DFT results

Ag3S4TiTl [P-43m, cubic] | GGA-PBEsol | total (electronic + ionic) dielectric constant 9.3
AlGa2PSb2 [I-4m2, tetragonal], in the unit cell of Ga2AlAsSb2 | HSE | lowest optical phonon frequency at Γ (imaginary shown as negative) 46.13 cm-1
AsBeLi [P63/mmc, hexagonal] | GGA-PBEsol | second-order elastic constant C13 13.88 GPa | second-order elastic constant C33 44.32 GPa | second-order elastic constant C44 21.69 GPa | νH 0.197 | polycrystalline longitudinal sound velocity 5.573 km/s | speed of sound (shear waves, polycrystal) 3.425 km/s
CaSe3Sn2 [Immm, orthorhombic], shear strain of +1.5% between the [001] and [010] directions | PET-OMat-S+D3(BJ) (machine-learned potential) (remark: without LO-TO splitting) | highest phonon wavenumber at q = 0 (without LO–TO splitting) 192 cm-1